DFT results

* TiMoVN3 (space group Imm2): AM05 N(E) within ~0.2 eV of EF 0.625 states/eV per atom
* MnFeCoNi5 (space group Pmm2), +1% biaxial strain in the (001) plane, other dimensions held: DFT (PBEsol) N(E) within ~0.2 eV of EF 0.821 states/eV per atom, spin polarization ratio near the Fermi energy -18.64 %, largest atomic spin magnetic moment 3.159 μB, strain energy per atom 2.786 meV/atom, average in-plane normal stress (+ tensile, − compressive) 4.303 GPa
* RhNb (space group P4/mmm, No. 123): AM05 N(E) within ~0.2 eV of EF 0.805 states/eV per atom, average Fermi velocity 6.174 10⁵ m/s, orientationally averaged unscreened plasma frequency 7.742 eV, in-plane Drude plasma frequency 7.682 eV, c-axis unscreened plasma energy 7.862 eV, direction-averaged ρλ 5.624 10⁻¹⁶ Ω m²
* InHg (space group R-3m, No. 166): rSCAN N(E) within ~0.2 eV of EF 0.426 states/eV per atom, average Fermi velocity 12.28 10⁵ m/s
* ordered Mo0.5W0.5 (space group Cmm2, No. 35), cell parameters taken from TaW: DFT (PBEsol) N(E) within ~0.2 eV of EF 0.566 states/eV per atom
* AlNiCoTi (space group P4mm, No. 99): BLYP N(E) within ~0.2 eV of EF 0.861 states/eV per atom, average Fermi velocity 2.618 10⁵ m/s, spin polarization ratio near the Fermi energy 2.52 %, largest atomic spin magnetic moment 0.562 μB
* Ni6CoPt (space group P4/mmm, No. 123): DFT (PBEsol) N(E) within ~0.2 eV of EF 1.528 states/eV per atom, spin polarization ratio near the Fermi energy -72.46 %, largest atomic spin magnetic moment 1.828 μB
* Ga3N2Sb (space group P3m1): DFT-LDA (remark: doubtful) N(E) within ~0.2 eV of EF 0.196 states/eV per atom
* WFeS3Se (space group P3m1, No. 156), pressurized to 1.5 GPa: r2SCAN meta-GGA N(E) within ~0.2 eV of EF 0.408 states/eV per atom, spin polarization ratio near the Fermi energy -65.63 %, largest atomic spin magnetic moment 1.775 μB
* Zn2AuV (space group P4/mmm, No. 123), cell parameters taken from MnAuZn2: r2SCAN+rVV10 N(E) within ~0.2 eV of EF 0.500 states/eV per atom, average Fermi velocity 4.552 10⁵ m/s
* AgBePt2 (space group Fm-3m, No. 225): DFT (PBE) (remark: doubtful) N(E) within ~0.2 eV of EF 0.177 states/eV per atom
* PtGeAs (space group F-43m, No. 216): DFT-LDA N(E) within ~0.2 eV of EF 0.451 states/eV per atom, average Fermi velocity 7.839 10⁵ m/s, Voigt–Reuss–Hill shear modulus 27.11 GPa, VRH-averaged elastic modulus E 76.53 GPa, elastic stiffness coefficient c11 190.8 GPa, elastic stiffness coefficient c12 120.3 GPa
* cubic ZrN, (001) in-plane biaxial strain of +1.5%: RPBE N(E) within ~0.2 eV of EF 0.356 states/eV per atom, average Fermi velocity 9.561 10⁵ m/s, strain energy per atom 9.256 meV/atom, average in-plane normal stress (+ tensile, − compressive) 7.659 GPa
* Mo2SbS2 (space group P2_1/m, No. 11): DFT (PBE) N(E) within ~0.2 eV of EF 0.344 states/eV per atom
* Cu: r2SCAN meta-GGA N(E) within ~0.2 eV of EF 0.282 states/eV per atom, average Fermi velocity 11.53 10⁵ m/s, Voigt–Reuss–Hill shear modulus 57.40 GPa, VRH-averaged elastic modulus E 154.2 GPa, elastic stiffness coefficient c11 201.3 GPa, elastic stiffness coefficient c12 145.0 GPa [experiment: shear modulus 48 GPa (fcc), Young's modulus 120 GPa (hard drawn), C11 168 GPa (fcc, single crystal), C12 123 GPa (fcc, single crystal, 298 K)]
* Pb4HgNi (space group I422, No. 97): DFT (PBEsol) N(E) within ~0.2 eV of EF 0.479 states/eV per atom
* bcc In: DFT (PBE) N(E) within ~0.2 eV of EF 0.477 states/eV per atom, average Fermi velocity 14.44 10⁵ m/s, elastic stiffness coefficient c11 33.93 GPa, elastic stiffness coefficient c12 34.74 GPa, elastic stiffness coefficient c44 9.91 GPa, Voigt–Reuss–Hill shear modulus 2.90 GPa [experiment: In (A6, I4/mmm): shear modulus 3.68 GPa]
* ordered Hf0.25Ti0.75N (space group R-3m, No. 166): DFT (PBEsol) N(E) within ~0.2 eV of EF 0.372 states/eV per atom
* MoAl (space group Cmmm), +3% uniaxial strain along [100]: r2SCAN meta-GGA N(E) within ~0.2 eV of EF 0.576 states/eV per atom, uniaxial stress σ (positive in tension) 5.042 GPa
* ordered Zr0.5Ti0.5N (space group P4/mmm, No. 123): DFT-LDA N(E) within ~0.2 eV of EF 0.397 states/eV per atom, average Fermi velocity 7.581 10⁵ m/s
* Ni3IrSi4 (space group Pm, No. 6): DFT-LDA N(E) within ~0.2 eV of EF 0.273 states/eV per atom
* Pb2SbTaO6 (space group P4/mmm), on the lattice of Ba2SbTaO6: DFT (PBE) N(E) within ~0.2 eV of EF 0.161 states/eV per atom
* NiCoGeSi (space group P2_1, No. 4), (001) in-plane biaxial strain of +2%: r2SCAN meta-GGA N(E) within ~0.2 eV of EF 0.477 states/eV per atom
* ZrAu2CaSe4 (space group I-4m2, No. 119): DFT-LDA N(E) within ~0.2 eV of EF 0.307 states/eV per atom